{"formula": "one extra Au atom in organosilicate glass (SiCOH) with a 1:1 methyl:Si ratio", "case": "charge: 0, configurational average over supercells", "xc": "DFT-r2SCAN", "remark": "the glass is a bond-switching model", "Q_Bader(Au) at the initial minimum of the migration path [e]": -0.45, "total magnetic moment in the initial state of migration [Bohr magnetons]": 1, "minimum Au–neighbour separation at the beginning of the migration path [Å]": 2.12, "deformation energy of the glass, initial site of the hop [eV]": 4.14}
{"formula": "TiTaN2", "sg": "I41/amd", "case": "added Au atom, an ordered alloy, having taken the site of one N, which it pushed off", "xc": "DFT-r2SCAN", "QTAIM atomic charge q(Au) [e]": -1.04, "local magnetic moment on Au [Bohr magnetons]": 0, "defect relaxation volume [Å3]": 28.8, "minimum Au-Ti distance [Å]": 2.42, "minimum Au-Ta distance [Å]": 2.49, "minimum Au-N distance [Å]": 2.63}